r2SCAN+rVV10 predicts that the etch step *Zr + *OH + HF(g) + NH3(g) → *Zr-F + H2O(g) + NH3(g) (HF turning OH into H2O, with NH3 as the proton's relay) on monoclinic ZrO2(-111), hydroxylated, with 2.3 terminal and 2.3 μ-OH and 2.3 H2O per nm² (simulation box with 1.33 nm² in-plane area) has a highest occupied level of the slab (before the step, relative to vacuum) of -6.65 eV, a lowest unoccupied level of the slab (before the step, relative to vacuum) of -2.17 eV, a highest occupied level of the slab (after the step, with any gaseous product gone, relative to vacuum) of -6.59 eV and a lowest unoccupied level of the slab (after the step, with any gaseous product gone, relative to vacuum) of -2.15 eV. r²SCAN gives Os migration by the interstitial mechanism in IrSi (Pnma) (axes b < a < c) a Bader charge of Os (in the lowest state) of -1.47 e, a magnetic moment of Os (in the lowest state) of 0 μB, a relaxation volume (in the lowest state) of 21.2 Å³, a shortest Os-Si distance (in the lowest state) of 2.29 Å and a shortest Os-Ir distance (in the lowest state) of 2.55 Å. r²SCAN gives silicon diffusion via vacancies in hexagonal Hf (P63/mmc, no. 194) (Hf-site substitutional–vacancy pair, vacancy also on the Hf site) a magnetic moment of Si (in the lowest state) of 0 μB, a relaxation volume (in the lowest state) of -20.0 Å³ and a shortest Si-Hf distance (in the lowest state) of 2.97 Å. RPBE on r2SCAN geometries predicts that a potassium atom occupying a tantalum lattice site in cubic TaC (tantalum carbide) (Fm-3m, no. 225) (remark: not checked against measurements) has a solution energy (against bulk K and bulk Ta) of 6.85 eV. rev-vdW-DF2 gives Co(CO) on Al/Co-terminated CoAl(110) with 13.2 preadsorbed Al atoms/nm² (slab area 0.91 × 10⁻¹⁴ cm² per cell) (remark: this method missed its lab check on clean surfaces) a formation energy (against Co(s), CH4(g), H2O(g) and H2(g)) of -0.31 eV and a change in adsorption energy from the clean surface (positive if weaker) of -2.25 eV. LDA gives defective SrHfO3 in the perovskite structure with 1 O vacancy and 1 Hf-site Zn per 8 f.u. (minimum-energy configuration among those sampled, fully optimized, P1 symmetry, a ≤ b ≤ c in pseudocubic notation) (remark: not checked against measurements; includes local shifts around the defects) a mean polar displacement of Hf along a of 0.036 Å, a mean polar displacement of Hf along b of 0.013 Å, a mean polar displacement of Hf along c of 0.007 Å and an ionic polarization from formal charges of 4.7 μC/cm². rev-vdW-DF2 gives a cluster of 4 indium atoms on a silanized, (101)-oriented α-cristobalite SiO2 substrate with 2.4 trimethylsilyloxy and 2.4 OH groups per square nanometre (no chemical reaction with the support) (remark: the same calculation in r2SCAN+rVV10 missed its lab check; may include a change of the surface itself; an atom lies within the surface; the flat form isn't level) an energy of the heaped or upright form less the flat-lying form of -0.12 eV. a mean-field microkinetic model on rev-vdW-DF2 (worse than guessing on published processes) predicts that thermal ALD of TiSi2 on Si-terminated C49-TiSi2(021) (axes a < c < b) from Ti(CH3CH(CH3)O)4, then SiH4, then H2 (doses: 10 Pa for 2 s then 100 Pa for 10 s then 100 Pa for 10 s, with 5 s purges) (remark: this model missed its lab check; growth from the precursor alone may be false; the model has no sink for the precursor's carbon, so any that stays limits growth; no growth of TiSi2, with solid SiC favoured; that may be false, as this functional puts deposition too far uphill) has a net Si growth per cycle (100 °C) of 0.00 atoms/nm², a net Ti growth per cycle (100 °C) of 0.00 atoms/nm², a net Si growth per cycle (200 °C) of 0.0079 atoms/nm², a net Ti growth per cycle (200 °C) of 0.00 atoms/nm², a net Si growth per cycle (300 °C) of 0.041 atoms/nm² and a net Ti growth per cycle (300 °C) of 0.021 atoms/nm².